| compound | symmetry | system | theory | remark | result |
|---|---|---|---|---|---|
| amorphous InGaZnO4 (cooled at 270 K/ps) | - | Zn atom (bonded to 4 O; to 5 O without the defect; 2.36 Å from the defect) at an O vacancy with one H 3.5 Å away (charge -1; as H on metal; the missing O was bonded to 1 In and 3 Zn; the metals nearest to the vacant site are In at 1.6 Å, In at 1.8 Å, Zn at 2.0 Å, Zn at 3.6 Å and In at 3.9 Å) | HSE06 on r²SCAN geometries | such values missed their lab check; a learned potential made the glass; metals trap two of the electrons, and in HSE06 such forms are almost never as stable as charge +1; includes a lasting rearrangement of the glass | C_Q (e²qQ/h) of ⁶⁷Zn 25.7 MHz |
| reaction Al(acac)Cl2* → Al(acac)Cl* + Cl* on Al/Cu-terminated η2-CuAl(001) (axes b < c < a) | - | acac: acetylacetonate | RPBE//rev-vdW-DF2 | this method puts whole depositions too far uphill | reaction energy with each species adsorbed separately -0.47 eV |
| tetragonal HfO4Si | I4_1/amd, tetragonal | N(O)-N(O) pair, charge +1, spin 1/2, about C1 symmetry, nucleus: O with 1 Si at 1.62 Å and 2 Hf at 2.07 to 2.40 Å, 2.62 Å from the atom with the most spin | PBEsol on HSE06 geometries | a lower, rearranged state exists | ¹⁷O isotropic hyperfine coupling constant 0.39 MHz; ¹⁷O anisotropic HFCC A_aniso (A∥ = A_iso + 2A_aniso) -6.22 MHz; ¹⁷O quadrupolar coupling constant CQ -2.80 MHz; N↑ − N↓ in the atom's Voronoi cell 0.039 electrons |
| zinc blende CSi | - | B(Si)-B(C) pair, 3C polytype, charge +1, C3v symmetry, local vibrational mode: the highest of 2, degenerate, in a phonon gap | r2SCAN | may depend on the cell's size and k-points | squared amplitude of the normalised mass-weighted eigenvector on a C atom 1.65 Å from the defect B, smaller of 2 such values 0.04 |